First-principles data

1. (CH₃)₂NNH₂(ads) → CH₃N(CH₂)NH₂(ads) + H(ads) on Mo(110) at an O precoverage of 10.7 nm⁻², 1.12 nm² cell: harmonic transition-state theory on RPBE//rev-vdW-DF2 (remark: the layer has a lower arrangement that the search missed; the barrier may be too high, as the path starts above the reactants' lowest state; the layer rearranges into a higher form than its reference, and a lower one may exist; any barrier to entering the layer is left out; may be too fast, as any rise to the separated fragments isn't counted) base-10 logarithm of the reaction probability per incident gas molecule at 300 °C, if not blocked by the layer -17.5
2. amorphous In-Zn-O with In:Zn = 1:5, Zn atom (bonded to 4 O; 3.00 Å from the defect) at interstitial H (charge -1; as H on metal; nearest metals Zn at 1.6 Å, Zn at 1.9 Å, Zn at 2.1 Å, Zn at 3.0 Å and Zn at 3.1 Å): r²SCAN (remark: such values missed their lab check; a learned potential made the glass; usually not the lowest form at this charge; the sign means little, as η is near 1) QCC C_Q for Zn-67 -11.3 MHz, EFG asymmetry parameter η 0.96
3. Ni(dmap)2 adsorbed on Ni/Si-terminated NiSi(010) (axes b < a < c), dmap: 1-dimethylamino-2-propoxide: rev-vdW-DF2 (remark: some starts fell apart, so it may be short-lived) largest C-N bond length inside the adsorbate 1.47 angstrom, d(Ni–N) in the adsorbate 2.28 angstrom
4. B_Ta in a-Ta₅₀C₂₅N₂₅, mean over sites: PBEsol on r2SCAN geometries (remark: not checked against measurements; a learned potential made the glass) E_sub with μ_B and μ_Ta set to the bulk elements 2.22 eV
5. w-AlN, (Hf_Al–Hf_Al) defect complex, charge 0, spin 1, about Cs symmetry, nucleus: N with 2 Al at 1.80 to 1.85 Å and 2 Hf at 2.06 Å, 2.06 Å from the atom with the most spin: DD-PBE0 on HSE06 geometries (remark: the ground state is unsure) ¹⁴N Fermi contact hyperfine constant 0.54 MHz, ¹⁴N anisotropic hyperfine constant b (A∥ = a + 2b) 1.14 MHz, C_Q(¹⁴N) 0.56 MHz, spin-up minus spin-down electron count in the atom's Voronoi cell 0.121 electrons
6. amine-functionalized monoclinic HfO₂(001) bearing 3.8 bridging NH₂ and 3.8 bridging OH groups per square nanometer, O atom (in C6O6W; bonded to C, and to Hf of the surface) of reacted W(CO)6 (turned into C6H2NO6W (with NH2 from the slab, on Hf)), coverage 0.95 per nm²: r2SCAN ΔSCF on r2SCAN+rVV10 geometries (remark: its lab check passed, but had no case like this; the surface is metastable, as it has a lower form; other products may be lower) O 1s binding energy (referenced to the vacuum level of the adsorbate-free surface, calibrated to one measured line) 537.57 eV, ΔBE(O 1s) vs. the substrate peak 2.86 eV, O 1s BE shift from the substrate line (initial-state part only) 2.54 eV, O 1s final-state shift vs. the substrate line 0.32 eV
7. Ba-doped polar orthorhombic Hf₀.₅Zr₀.₅O₂ (Pca2₁) with Ba on 3.12% of cation sites and charge-compensating vacancies on 1.56% of O sites, (111) film at +1% biaxial strain, one quasi-random Zr16Hf15BaO63 cell, uniform polarization reversal with oxygen crossing the cation planes, through Pbcm: GGA-PBEsol (remark: not checked against measurements) switching barrier E_b 150.0 meV per formula unit, energy of the switched state relative to the initial state, with the dopant sites unchanged 1.9 meV per formula unit, spontaneous polarisation along c, taken as half the switched charge 65.6 μC cm⁻²
8. In-Ga-Zn oxide (amorphous, 3:2:1 metal atomic ratio), O vacancy with one H 3.1 Å away (charge 0; as H on metal; the missing O was bonded to 2 In and 2 Ga; the metals nearest to the vacant site are Zn at 2.2 Å, In at 2.2 Å, In at 2.3 Å, In at 2.5 Å and Ga at 3.6 Å): LAK on r2SCAN geometries (remark: not checked against measurements; a learned potential made the glass; it may ionize in a larger cell; this form is never the stable one in HSE06) standard deviation of the complete electron paramagnetic resonance line shape from hyperfine coupling to indium, gallium and hydrogen nuclei 353.7 mT, standard deviation of the full EPR spectrum due to In, Ga and H hyperfine splittings excluding the largest-contributing nucleus 46.0 mT, spin-density participation ratio normalised to a cell of about 170 atoms 0.058
9. P/Zr(0001) (single adatom): RPBE (remark: not checked against measurements; the program warned about an electronic state; the slab's magnetism may be an artefact) adsorption energy relative to the free atom (negative = bound) -5.242 eV
10. 4H-SiC (space group P6₃mc), (B_Si–B_Si) defect complex, 4H polytype, charge 0, C1 symmetry, local vibrational mode: the highest of 4, mainly a stretch of C-B: r²SCAN (remark: may lie within the host's longitudinal optical band) Δω_harm (¹¹B → ¹⁰B, both defect B atoms) 21.4 cm⁻¹
11. a parallel bilayer of WSi2N4 in AbBcBbA AbBcBbA stacking, under a vertical pressure of 2 GPa, sites lettered from the bottom, anions in capitals: DFT-LDA (remark: not checked against measurements) energy (enthalpy) relative to AbBcBbA BcCaCcB stacking 90.05 meV per unit cell, spacing of the atomic planes bounding the van der Waals gap 3.287 angstrom
12. amorphous In-Zn-O with In:Zn = 2:1, O atom (of a hydroxyl; neighbours In at 2.21 Å (which has 5 O), In at 2.25 Å (6 O), In at 2.45 Å (6 O); H at 0.975 Å; 0.98 Å from the defect) at interstitial H (charge +1; as a hydroxyl; nearest metals In at 2.6 Å, In at 2.6 Å, In at 2.6 Å, In at 2.7 Å and Zn at 2.8 Å): HSE06 on r2SCAN geometries (remark: such values missed their lab check; a learned potential made the glass; includes a lasting rearrangement of the glass) ¹⁷O QCC (C_Q) -6.29 MHz, EFG asymmetry parameter η 0.37
13. the reactant complex of the gas-phase abstraction Rh(MeCp)(chd) + NH2 → Rh(cyclo[C(CH2)CHCHCHCH])(chd) + NH3, doublet; chd: 1,3-cyclohexadiene: r2SCAN-D4//ωB97X-D3(BJ) (remark: not checked against measurements) H(298 K) − ΣH(free reactants, 298 K) 1.0 kJ mol⁻¹
14. hexagonal Ta₅N₆ (space group P6₃/mcm), carbon trapped by the tantalum vacancy, the lowest of the inequivalent Ta sites, C next to 1 N, host N/Ta displaced off the lattice sites, including the vacancy's formation, C taken from CH4 with release of H2, removed Ta referred to the pure element: RPBE on rescaled r2SCAN geometries (remark: not checked against measurements; the real crystal is probably full of vacancies, unlike this ideal one; a site further from the vacancy may bind it more) solution energy without ZPE correction 5.13 eV, solution energy with zero-point vibrational energy (ZPVE) evaluated at the r2SCAN level 4.62 eV
15. aqueous Si–N bond cleavage by F⁻ at a SiF-NH corner site of the Si₄(NH)₆ cage model of silicon nitride (other corners H-terminated), 3 further explicit waters, etchant at 1 mol/L, associative path: r2SCAN-D4/SMD//B3LYP-D4 (remark: this method missed its lab check) Gibbs free energy of the second transition state (H transfer) relative to the separated reactants at 25 °C 26.0 kJ mol⁻¹, Int3 adduct free energy vs. free reactants (25 °C) 28.0 kJ mol⁻¹
16. beta-Ga₂O₃, (V_O–Ca_Ga) defect complex, charge 0, spin 1/2, on the O site with 3 Ga at a mean 1.91 Å and the Ga site with 6 O at a mean 2.00 Å, about C1 symmetry, nucleus: O with 3 Ga at 1.85 to 1.97 Å, 1.85 Å from the atom with the most spin: HSE (remark: this charge is never the stable one) principal component of A(¹⁷O) with the smallest absolute value -48.4 MHz, ¹⁷O A-tensor eigenvalue of intermediate magnitude -49.0 MHz, principal component of A(¹⁷O) with the largest absolute value -82.2 MHz, core contribution to the ¹⁷O Fermi contact term 8.19 MHz
17. cubic W (space group Im3̄m), [011̄] step (for a miscut toward (111)) on the (211) surface, unreconstructed, one layer high, from the vicinal (433) surface with terraces 6.4 Å wide: RPBE on rescaled PBEsol geometries (remark: such dipoles came out smaller than the few measured ones) step dipole moment per repeat unit (positive when it reduces the work function) 0.171 D
18. baddeleyite (ZrO₂), substitutional vanadium on the zirconium site, in its lowest form at each charge: r²SCAN (remark: not checked against measurements) relaxation volume ΔV_rel of the +1 charge state, Fermi energy at the valence band edge -3.6 Å3, relaxation volume ΔV_rel of the +1 charge state, Fermi energy at the conduction band edge -3.5 Å3, rate of change of the formation energy with equibiaxial tensile strain in (001), charge +1, Fermi level at the top of the valence band 200 meV/%, strain derivative of the defect formation energy under uniaxial tension along [100], charge state +1, Fermi level at the VBM 64 meV/%
19. Si(100)-(2×1), with one H on each dimer atom, reaction Si-H* + Ge(NMe2)4 → Si-Ge(NMe2)3* + HNMe2 (ligand exchange on a hydrogen-ended surface), 1.18 nm² cell: r2SCAN+rVV10 (remark: not checked against measurements) reactant adsorption energy (negative if bound) -0.67 eV, E(separated products) − E(separated reactants) -0.74 eV, energy of the adsorbed products relative to the separated reactants, prior to desorption -1.08 eV, desorption energy of the gas-phase product 0.35 eV
20. Ir(Me-amd)(CO)₂* → Ir(CH₃NC(CH₃)NCH₂)(CO)₂* + H* on Ir(111) with 5.6 NH nm⁻² preadsorbed, 1.61 nm² cell, Me-amd: N,N'-dimethylacetamidinate: RPBE//rev-vdW-DF2 (remark: the layer has a lower arrangement that the search missed; the layer rearranges into a higher form than its reference, and a lower one may exist; the search may have missed a lower arrangement of the layer; the reactant is unbound in this method, so this means little) activation barrier relative to the adsorbed reactant 1.04 eV
21. α-cristobalite SiO₂(101) with 4.9 single Si-OH groups per nm², reaction O-BMe2* + O3 → O-BMe(OOOMe)* (oxidant's insertion; following O-H* + BMe3 → O-BMe2* + CH4; the grafted B is bonded to one O of the surface), 1.63 nm² cell: HSE06-D3(BJ)//r2SCAN+rVV10 (remark: not checked against measurements) adsorption energy before reaction (negative if bound) -0.19 eV, product energy referenced to the separated reactants, at the energetically preferred site found -3.46 eV
22. In-Ga-Zn oxide (amorphous, 4:1:1 metal atomic ratio), O atom (bonded to 3 In and 1 Ga at 1.88 to 2.47 Å), defect-free, quenched sample 5: r2SCAN with semicore states (remark: such values missed their lab check; a learned potential made the glass) ¹⁷O QCC (C_Q) 2.52 MHz
23. rutile SnO2 (space group P42/mnm), Hg on Sn's site, net spin 2 μB at charge 0 and 1 μB at charge -1: r²SCAN (remark: this method missed its lab check) (0/-) acceptor level above the valence band 0.96 eV, (0/-) acceptor level below the conduction band 0.82 eV
24. amorphous Ga-Zn-O with Ga:Zn = 1:1, Zn atom (bonded to 4 O; 2.85 Å from the defect) at an O vacancy holding one H (charge +1; as H on metal; the missing O was bonded to 2 Ga and 1 Zn; nearest metals Ga at 1.8 Å, Ga at 1.9 Å, Zn at 2.6 Å, Zn at 2.9 Å and Ga at 3.3 Å): r²SCAN (remark: such values missed their lab check; a learned potential made the glass) QCC C_Q for Zn-67 10.9 MHz, EFG asymmetry parameter η 0.87
25. c-BN, interstitial zinc (Znᵢ) diffusion, path: the lowest for long-range travel, charge 0: HSE (remark: not checked against measurements) E_mig 4.12 eV, pressure derivative of the migration barrier, dE_m/dP -1.8 Å3, rate of change of the diffusion barrier with equibiaxial tensile strain in the (001) plane, lowest value over orientations -1 meV/%, biaxial strain sensitivity of the activation energy for migration, (001) plane, tension positive, signed maximum over orientations 108 meV/%, (∂E_m/∂ε)_min over orientations, uniaxial stress along [110], tension positive -135 meV/%, maximum strain derivative of the migration barrier over orientations, uniaxial stress along [110] (tensile strain positive) 240 meV/%
26. CH₃CH(CH₃)OH(ads) → CH₃CH(CH₃)O(ads) + H(ads) on Ru(0001) at an O precoverage of 9.8 nm⁻², 1.02 nm² cell: optB88-vdW//rev-vdW-DF2 (remark: the same calculation in rev-vdW-DF2 missed its lab check on clean surfaces' barriers; any barrier to entering the layer is left out) saddle-point energy with respect to the gaseous reactant 0.02 eV
27. Pt2Si (space group I4/mmm), in shear on (011) along [11-1], other stresses relaxed: r²SCAN (remark: past the peak, where the crystal may have given way) τ_true(γ = 5.7%) 3.18 GPa
28. exchange reaction TiH₂I₂(g) + AlH₃(g) → TiH₃I(g) + AlH₂I(g): collision-limit rate theory on ωB97M-V//ωB97X-D3(BJ) (remark: not checked against measurements; no saddle was found, and the real rate may be far lower; the pair may be trapped as a complex) log10 of the upper-bound bimolecular rate constant in cm³/(molecule·s) at 100 °C (high-pressure limit) -14.1, log10 of the upper-bound bimolecular rate constant in cm³/(molecule·s) at 200 °C (high-pressure limit) -12.9, log10 of the upper-bound bimolecular rate constant in cm³/(molecule·s) at 300 °C (high-pressure limit) -12.1, log10 of the upper-bound bimolecular rate constant in cm³/(molecule·s) at 400 °C (high-pressure limit) -11.6
29. protonolysis reaction Al(CH₃)₂Cl(g) + CH₃CH₂OH(g) → Al(CH₃CH₂O)(CH₃)Cl(g) + CH₄(g): ωB97M-V//ωB97X-D3(BJ) (remark: this method missed its lab check on activation energies) activation enthalpy at 298 K relative to the separated reactants on the singlet surface -25.4 kJ mol⁻¹
30. hexagonal Ti₃SiC₂ (space group P6₃/mmc), Re_Ti defect, the lowest of the inequivalent sites: r²SCAN Bader charge on Re 0.46 e, Re magnetic moment 0 μB, relaxation volume -3.9 Å3, shortest rhenium-carbon distance 2.10 angstrom, shortest rhenium-silicon distance 2.62 angstrom
31. gaseous MoO2(NH2)(iPr-amd), name: amido(N,N'-diisopropylacetamidinato)dioxomolybdenum: PBE0-D3(BJ)//ωB97X-D3(BJ) (remark: not checked against measurements) vertical ionization energy 7.78 eV, adiabatic ionisation potential (AIP) 7.51 eV, EA (vertical) 0.09 eV, adiabatic EA 0.94 eV, first VDE of the corresponding monoanion 1.91 eV
32. orthorhombic TiSi (space group Pnma), Ti randomly substituted for Si, 6.2 per 100 lattice sites, or 12% of the Si sites, begun with parallel moments, atoms at rest, averaged over directions, two spin channels in parallel: PBEsol + Kubo-Greenwood (remark: spin mixing could raise it; may be somewhat high, as the method gives the perfect crystal a resistivity too; the host has few or slow carriers, so it may be off severalfold; relaxed without spin) ρ_0 169 μΩ-cm, ρ_res/c (c = defect concentration) 27 μΩ cm per % of sites